Computed values

yttrium rhodium titanium oxide (YRhTiO5) (P2_1/c, No. 14)
functional: r²SCAN+rVV10
volume: 10.9 Å³/atom

lanthanum yttrium copper oxide (La2YCuO5) (P2_1/m, No. 11)
functional: r²SCAN
volume: 16.2 Å³/atom

ScB3S6 (P21/c)
functional: r²SCAN+rVV10
density: 2.34 g/cm³
energy above competing phases: 49 meV/atom
cohesive energy: 5.02 eV/atom

thulium platinum scandium oxide (TmPtScO5) (P1, No. 1)
functional: r²SCAN
remark: 4f levels left out
computed least direct gap: 2.19 eV

sodium lanthanum selenide (Na2LaSe) (P4/nmm, No. 129)
functional: GGA-PBEsol
density: 3.29 g/cm³
energy above competing phases: 106 meV/atom
states at Fermi level: 0.60 per eV per atom

protactinium copper carbide (Pa2CuC2) (I4/mmm, No. 139)
functional: r²SCAN
formation energy: -0.39 eV/atom

NbCuAu3As3 (C2/m)
functional: r²SCAN+rVV10
formation energy: -0.15 eV/atom

magnesium neptunium ruthenium oxide (MgNpRuO6) (P-1, No. 2)
functional: r²SCAN
formation energy: -2.41 eV/atom

titanium manganese nitride (Ti4Mn4N) (P4/mmm, No. 123)
functional: r²SCAN
shear modulus: 69 GPa
Young's modulus: 170 GPa

vanadium tungsten germanide (V8WGe) (P2/m, No. 10), (001) surface
functional: r²SCAN
surface energy: 2.54 J/m2

lithium zinc phosphide (LiZnP) (P6_3/mmc, No. 194)
functional: r²SCAN
relative energy of the half-Heusler form: -113 meV per atom

strontium manganese oxide (Sr3MnO5) (I4/mmm, No. 139)
functional: r²SCAN+U
net magnetic moment: 0.00 μB/atom